Computed values

Q: What does one-shot HSE06 on r2SCAN+rVV10 orbitals and geometries give for a free-standing ZrO2 slab (parent phase: tetragonal P42/nmc, orientation: (110), cation layers: 6) (indexed on a 3.6 × 3.6 × 5.2 Å cell, with 2 × (O replaced by NH) on each face per 26 Å² cell) (remark: not checked against measurements; it may have no barrier to the lower form; sensitive to the arrangement of H; only metastable; the k-mesh can miss a band edge)?
A: The electron affinity (from the bulk band edge, mean of both faces) is 1.12 eV.

Task: estimate the one-shot HSE06 on r2SCAN+rVV10 orbitals and geometries result for a free-standing (100) film of 6 cation layers cut from polar orthorhombic (Pca21) HfO2 (polar axis c, with 2 NH3 taken up on each face per 25 Å² cell) (remark: not checked against measurements; it may have no barrier to the lower form; sensitive to the arrangement of H; only metastable; the k-mesh can miss a band edge).
Answer: electron affinity (from the bulk band edge, mean of both faces) -0.76 eV

Task: estimate the r2SCAN+rVV10 result for a substrate-free Hf0.5Zr0.5O2 film with a thickness of 7 cation layers, cut parallel to the (110) plane of the polar Pca21 crystal (polar axis c, Hf and Zr in alternate planes, bare) (remark: not checked against measurements; the k-mesh can miss a band edge).
Answer: electron affinity (from the bulk band edge, face with the higher vacuum level) 1.71 eV and electron affinity (from the bulk band edge, face with the lower vacuum level) 1.57 eV